compound & space group & case & theory & remark & highest zone-center phonon [cm⁻¹] \\
\hline
MgLa3Y2 & P4/mmm & +0.75% axial strain in the [110] direction & r2SCAN & doubtful: it relaxed to a cell whose proportions differ from the given one's by over 8%; without LO-TO splitting & 206 \\
TaW2Ti & Imm2 & - & HSE06 & without LO-TO splitting & 261 \\